First-principles data

## AgAlGaS3Br (space group Pm), 2 + 2 superlattice
HSE06 results
density: 3.734 g/cc
average nearest-neighbor distance: 2.300 Å
unit cell dimension a: 7.293 Å
unit cell dimension b: 3.702 Å
unit-cell parameter c: 12.68 Å
angle between the a and c axes of the conventional cell: 98.44 deg

## Co2Cu2NiAg (space group Amm2), m/n superlattice, m = 1, n = 1
PBEsol results
density: 9.623 g/cc
average nearest-neighbor distance: 2.437 Å
unit cell dimension a: 3.795 Å
unit cell dimension b: 3.530 Å
unit-cell parameter c: 10.60 Å
mean separation ⟨d⟩ between cobalt and its 12 closest neighbors: 2.561 Å

## Hf2RuRh (space group P4/mmm), m/n superlattice, m = 4, n = 4
PBEsol results
density: 13.89 g/cc
average nearest-neighbor distance: 2.785 Å
unit cell dimension a: 3.193 Å
unit-cell parameter c: 26.31 Å
mean separation ⟨d⟩ between rhodium and its 8 closest neighbors: 2.808 Å
mean separation ⟨d⟩ between ruthenium and its 8 closest neighbors: 2.778 Å

## HfNiAuSi2 (space group I-4m2)
r2SCAN results
density: 10.81 g/cc
average nearest-neighbor distance: 2.448 Å
unit cell dimension a: 3.818 Å
unit-cell parameter c: 10.33 Å
mean separation ⟨d⟩ between hafnium and its 16 closest neighbors: 3.069 Å

## Zr2Nb2AlGa (space group P4/nmm), 2 + 2 superlattice
r2SCAN results
density: 6.716 g/cc
average nearest-neighbor distance: 2.792 Å
unit cell dimension a: 3.874 Å
unit-cell parameter c: 15.32 Å
mean separation ⟨d⟩ between gallium and its 9 closest neighbors: 2.819 Å
mean separation ⟨d⟩ between aluminum and its 9 closest neighbors: 2.833 Å

## Fe3AlGe2 (space group P4/mmm)
r2SCAN results
density: 8.177 g/cc
average nearest-neighbor distance: 2.435 Å
unit cell dimension a: 2.849 Å
unit-cell parameter c: 8.499 Å
mean separation ⟨d⟩ between germanium and its 8 closest neighbors: 2.448 Å

## VCoSiGe (space group P2_1/m), m/n superlattice, m = 2, n = 2
r2SCAN results
density: 6.831 g/cc
average nearest-neighbor distance: 2.391 Å
unit cell dimension a: 7.154 Å
unit cell dimension b: 3.565 Å
unit-cell parameter c: 8.029 Å
angle between the a and c axes of the conventional cell: 90.05 deg

## Ca4Co3Ir3Pb2 (space group R-3m), m/n superlattice, m = 1, n = 1
PBEsol results
density: 9.849 g/cc
average nearest-neighbor distance: 2.802 Å
unit cell dimension a: 5.435 Å
unit-cell parameter c: 26.26 Å
mean separation ⟨d⟩ between iridium and its 6 closest neighbors: 2.738 Å
mean separation ⟨d⟩ between cobalt and its 6 closest neighbors: 2.681 Å

## RhPb2 (space group Cmce)
r2SCAN results
density: 12.31 g/cc
average nearest-neighbor distance: 2.844 Å
unit cell dimension a: 12.88 Å
unit cell dimension b: 6.586 Å
unit-cell parameter c: 6.584 Å
mean separation ⟨d⟩ between lead and its 4 closest neighbors: 2.887 Å

## RhAl2 (space group Fm-3m)
r2SCAN results
density: 5.267 g/cc
average nearest-neighbor distance: 2.523 Å
unit cell dimension a: 5.827 Å
mean separation ⟨d⟩ between rhodium and its 8 closest neighbors: 2.523 Å

## Ba2CPNIBr (space group Cm), m/n superlattice, m = 1, n = 1
r2SCAN results
density: 3.833 g/cc
average nearest-neighbor distance: 2.389 Å
unit cell dimension a: 9.547 Å
unit cell dimension b: 5.089 Å
unit-cell parameter c: 9.746 Å
angle between the a and c axes of the conventional cell: 99.84 deg

## BaSr3In4As2P2 (space group I4mm), m/n superlattice, m = 1, n = 1
r2SCAN results
density: 4.782 g/cc
average nearest-neighbor distance: 2.716 Å
unit cell dimension a: 6.295 Å
unit-cell parameter c: 18.77 Å
⟨d_NN⟩ for P: 2.466 Å
⟨d_NN⟩ for As: 2.541 Å

## Nb2NiPtGe2 (space group P21/c), 2 + 2 superlattice
r2SCAN results
density: 10.72 g/cc
average nearest-neighbor distance: 2.472 Å
unit cell dimension a: 7.659 Å
unit cell dimension b: 7.391 Å
unit-cell parameter c: 6.402 Å
angle between the a and c axes of the conventional cell: 90.12 deg

## MgZnS2 (space group P3m1), m/n superlattice, m = 1, n = 1
HSE06 results
density: 2.992 g/cc
average nearest-neighbor distance: 2.376 Å
unit cell dimension a: 3.926 Å
unit-cell parameter c: 6.392 Å
mean separation ⟨d⟩ between zinc and its 4 closest neighbors: 2.378 Å
mean separation ⟨d⟩ between magnesium and its 4 closest neighbors: 2.427 Å

## MgHf2 (space group R-3m)
r2SCAN results
density: 9.365 g/cc
average nearest-neighbor distance: 3.072 Å
unit cell dimension a: 3.192 Å
unit-cell parameter c: 22.99 Å
mean separation ⟨d⟩ between hafnium and its 12 closest neighbors: 3.154 Å

## Mn2Mo2Fe (space group P4/m), 1 + 1 superlattice
PBEsol results
density: 9.407 g/cc
average nearest-neighbor distance: 2.521 Å
unit cell dimension a: 6.495 Å
unit-cell parameter c: 2.993 Å
mean separation ⟨d⟩ between molybdenum and its 8 closest neighbors: 2.548 Å
mean separation ⟨d⟩ between manganese and its 8 closest neighbors: 2.534 Å

## BaCa2Zn2Cd2 (space group R-3m)
r2SCAN results
density: 4.520 g/cc
average nearest-neighbor distance: 3.010 Å
unit cell dimension a: 4.775 Å
unit-cell parameter c: 31.99 Å
mean separation ⟨d⟩ between cadmium and its 3 closest neighbors: 2.757 Å

## TaWRu4In2 (space group P-3m1), m/n superlattice, m = 3, n = 3
r2SCAN results
density: 13.23 g/cc
average nearest-neighbor distance: 2.712 Å
unit cell dimension a: 4.461 Å
unit-cell parameter c: 21.82 Å
mean separation ⟨d⟩ between tantalum and its 8 closest neighbors: 2.739 Å
mean separation ⟨d⟩ between tungsten and its 8 closest neighbors: 2.722 Å

## MnCr (space group P4/mmm), m/n superlattice, m = 3, n = 3
r2SCAN results
remark: doubtful
density: 6.365 g/cc
average nearest-neighbor distance: 2.611 Å
unit cell dimension a: 3.004 Å
unit-cell parameter c: 9.277 Å
mean separation ⟨d⟩ between chromium and its 8 closest neighbors: 2.597 Å
mean separation ⟨d⟩ between manganese and its 8 closest neighbors: 2.659 Å

## MgCu2SnSe4 (space group P-42m)
r2SCAN results
density: 5.074 g/cc
average nearest-neighbor distance: 2.461 Å
unit cell dimension a: 5.794 Å
unit-cell parameter c: 5.713 Å
mean separation ⟨d⟩ between selenium and its 4 closest neighbors: 2.500 Å
experiment: MgCu2SnSe4 (tetragonal, I-42m): density = 5.188 g/cm³ (directly measured density)

## PbO (space group Pmn21)
r2SCAN+rVV10 results
density: 9.901 g/cc
average nearest-neighbor distance: 2.225 Å
unit cell dimension a: 3.494 Å
unit cell dimension b: 6.044 Å
unit-cell parameter c: 3.546 Å
mean separation ⟨d⟩ between lead and its 3 closest neighbors: 2.328 Å
experiment: PbO (phase not stated): density = 9.53 g/cm³

## CaBiSbO4 (space group Cm), m/n superlattice, m = 1, n = 1
PBEsol results
density: 6.271 g/cc
average nearest-neighbor distance: 2.142 Å
unit cell dimension a: 11.10 Å
unit cell dimension b: 3.498 Å
unit-cell parameter c: 6.480 Å
angle between the a and c axes of the conventional cell: 113.8 deg

## Fe3CuBi4Te4 (space group Pm)
r2SCAN results
remark: not the ground state
density: 6.949 g/cc
average nearest-neighbor distance: 2.618 Å
unit cell dimension a: 6.355 Å
unit cell dimension b: 4.443 Å
unit-cell parameter c: 13.35 Å
angle between the a and c axes of the conventional cell: 91.10 deg

## MgCdTe2 (space group P-3m1), 1 + 1 superlattice
r2SCAN results
density: 5.928 g/cc
average nearest-neighbor distance: 3.003 Å
unit cell dimension a: 4.273 Å
unit-cell parameter c: 6.944 Å
mean separation ⟨d⟩ between magnesium and its 6 closest neighbors: 2.990 Å
mean separation ⟨d⟩ between cadmium and its 6 closest neighbors: 3.043 Å

## TlRbLi2TeSe (space group Pm), m/n superlattice, m = 4, n = 4
PBEsol results
density: 5.186 g/cc
average nearest-neighbor distance: 2.869 Å
unit cell dimension a: 7.655 Å
unit cell dimension b: 4.614 Å
unit-cell parameter c: 18.50 Å
angle between the a and c axes of the conventional cell: 90.42 deg

## NaCuMnTeSe (space group P3m1), m/n superlattice, m = 2, n = 2
HSE06 results
density: 4.836 g/cc
average nearest-neighbor distance: 2.694 Å
unit cell dimension a: 4.296 Å
unit-cell parameter c: 14.96 Å
mean separation ⟨d⟩ between tellurium and its 4 closest neighbors: 2.714 Å
mean separation ⟨d⟩ between selenium and its 4 closest neighbors: 2.595 Å

## ω-Ta (space group P6/mmm)
r2SCAN results
density: 16.29 g/cc
average nearest-neighbor distance: 2.713 Å
unit cell dimension a: 4.853 Å
unit-cell parameter c: 2.713 Å
mean separation ⟨d⟩ between tantalum and its 11 closest neighbors: 2.984 Å
experiment: Ta (cubic, Im-3m): density = 16.6 g/cm³

## Fe3Cd (space group Pm-3n)
PBEsol results
density: 8.812 g/cc
average nearest-neighbor distance: 2.432 Å
unit cell dimension a: 4.725 Å
mean separation ⟨d⟩ between cadmium and its 12 closest neighbors: 2.642 Å

## VMoB3 (space group Amm2), m/n superlattice, m = 1, n = 1
r2SCAN results
density: 6.768 g/cc
average nearest-neighbor distance: 1.970 Å
unit cell dimension a: 3.029 Å
unit cell dimension b: 3.099 Å
unit-cell parameter c: 18.75 Å
mean separation ⟨d⟩ between vanadium and its 7 closest neighbors: 2.295 Å

## MgCu2SnSe2S2 (space group P2), m/n superlattice, m = 1, n = 1
r2SCAN results
density: 4.607 g/cc
average nearest-neighbor distance: 2.371 Å
unit cell dimension a: 5.560 Å
unit cell dimension b: 5.653 Å
unit-cell parameter c: 5.644 Å
angle between the a and c axes of the conventional cell: 90.69 deg

## TaNbN2 (space group Pmm2), 2 + 2 superlattice
r2SCAN results
density: 10.96 g/cc
average nearest-neighbor distance: 2.082 Å
unit cell dimension a: 2.912 Å
unit cell dimension b: 9.033 Å
unit-cell parameter c: 10.44 Å
mean separation ⟨d⟩ between tantalum and its 3 closest neighbors: 2.122 Å

## CdHgTe2 (space group P4/mmm), m/n superlattice, m = 3, n = 3
r2SCAN results
density: 8.296 g/cc
average nearest-neighbor distance: 3.003 Å
unit cell dimension a: 4.268 Å
unit-cell parameter c: 18.73 Å
mean separation ⟨d⟩ between cadmium and its 6 closest neighbors: 3.021 Å
mean separation ⟨d⟩ between mercury and its 6 closest neighbors: 3.087 Å